Simulation summary

Compound, Symmetry, Functional, Remark, Result
tetragonal GaNiV, I4mm, PBEsol, -, ρ_0λ averaged over transport directions 11.71 10⁻¹⁶ Ω m²; ρλ figure of merit for basal-plane transport 10.81 10⁻¹⁶ Ω m²; c-axis resistivity scaling figure of merit (ρ_0λ) 14.05 10⁻¹⁶ Ω m²; VRH Poisson's ratio 0.312; isotropic aggregate V_P 6.039 km s⁻¹; isotropic aggregate V_S 3.158 km s⁻¹
TiTaC, R3m, PBEsol, -, ρ_0λ averaged over transport directions 10.09 10⁻¹⁶ Ω m²; ρλ figure of merit for basal-plane transport 11.70 10⁻¹⁶ Ω m²; c-axis resistivity scaling figure of merit (ρ_0λ) 7.909 10⁻¹⁶ Ω m²; VRH Poisson's ratio 0.394
ScAu2Sb, I4/mmm, PBEsol, -, ρ_0λ averaged over transport directions 12.59 10⁻¹⁶ Ω m²; ρλ figure of merit for basal-plane transport 15.20 10⁻¹⁶ Ω m²; c-axis resistivity scaling figure of merit (ρ_0λ) 9.366 10⁻¹⁶ Ω m²; VRH Poisson's ratio 0.403; isotropic aggregate V_P 3.478 km s⁻¹; isotropic aggregate V_S 1.404 km s⁻¹
hexagonal TaWSi2, P-6m2, PBEsol, -, ρ_0λ averaged over transport directions 12.01 10⁻¹⁶ Ω m²; ρλ figure of merit for basal-plane transport 10.45 10⁻¹⁶ Ω m²; c-axis resistivity scaling figure of merit (ρ_0λ) 17.11 10⁻¹⁶ Ω m²; VRH Poisson's ratio 0.376
tetragonal ordered Zr0.5Hf0.5Ru, P4/mmm, PBEsol, -, ρ_0λ averaged over transport directions 18.46 10⁻¹⁶ Ω m²; ρλ figure of merit for basal-plane transport 18.61 10⁻¹⁶ Ω m²; c-axis resistivity scaling figure of merit (ρ_0λ) 18.15 10⁻¹⁶ Ω m²; VRH Poisson's ratio 0.299; isotropic aggregate V_P 5.331 km s⁻¹; isotropic aggregate V_S 2.854 km s⁻¹
tetragonal ZnCu2Au, I-4m2, PBEsol, -, ρ_0λ averaged over transport directions 7.737 10⁻¹⁶ Ω m²; ρλ figure of merit for basal-plane transport 8.152 10⁻¹⁶ Ω m²; c-axis resistivity scaling figure of merit (ρ_0λ) 7.021 10⁻¹⁶ Ω m²; VRH Poisson's ratio 0.383; isotropic aggregate V_P 4.143 km s⁻¹; isotropic aggregate V_S 1.801 km s⁻¹
trigonal ZrAgSe2, P-3m1, PBEsol, -, ρ_0λ averaged over transport directions 17.33 10⁻¹⁶ Ω m²; ρλ figure of merit for basal-plane transport 12.52 10⁻¹⁶ Ω m²; c-axis resistivity scaling figure of merit (ρ_0λ) 74.85 10⁻¹⁶ Ω m²; VRH Poisson's ratio 0.361; isotropic aggregate V_P 4.149 km s⁻¹; isotropic aggregate V_S 1.936 km s⁻¹
tetragonal GaZn2Ti, P4/mmm, PBEsol, -, ρ_0λ averaged over transport directions 14.47 10⁻¹⁶ Ω m²; ρλ figure of merit for basal-plane transport 13.29 10⁻¹⁶ Ω m²; c-axis resistivity scaling figure of merit (ρ_0λ) 17.61 10⁻¹⁶ Ω m²; VRH Poisson's ratio 0.235; isotropic aggregate V_P 5.559 km s⁻¹; isotropic aggregate V_S 3.273 km s⁻¹
hexagonal PtLaTe, P-6m2, PBEsol, -, ρ_0λ averaged over transport directions 16.44 10⁻¹⁶ Ω m²; ρλ figure of merit for basal-plane transport 26.49 10⁻¹⁶ Ω m²; c-axis resistivity scaling figure of merit (ρ_0λ) 9.350 10⁻¹⁶ Ω m²; VRH Poisson's ratio 0.302; isotropic aggregate V_P 3.873 km s⁻¹; isotropic aggregate V_S 2.063 km s⁻¹
MgMoCu2, P4/mmm, PBEsol, -, ρ_0λ averaged over transport directions 9.997 10⁻¹⁶ Ω m²; ρλ figure of merit for basal-plane transport 8.021 10⁻¹⁶ Ω m²; c-axis resistivity scaling figure of merit (ρ_0λ) 19.71 10⁻¹⁶ Ω m²; VRH Poisson's ratio 0.301; isotropic aggregate V_P 5.391 km s⁻¹; isotropic aggregate V_S 2.878 km s⁻¹
tetragonal InNiMg, I4mm, PBEsol, -, ρ_0λ averaged over transport directions 11.83 10⁻¹⁶ Ω m²; ρλ figure of merit for basal-plane transport 10.30 10⁻¹⁶ Ω m²; c-axis resistivity scaling figure of merit (ρ_0λ) 16.80 10⁻¹⁶ Ω m²; VRH Poisson's ratio 0.308; isotropic aggregate V_P 4.322 km s⁻¹; isotropic aggregate V_S 2.275 km s⁻¹
tetragonal SnIn2ZnSr, I4mm, r2SCAN, doubtful, ρ_0λ averaged over transport directions 30.57 10⁻¹⁶ Ω m²; ρλ figure of merit for basal-plane transport 25.04 10⁻¹⁶ Ω m²; c-axis resistivity scaling figure of merit (ρ_0λ) 54.75 10⁻¹⁶ Ω m²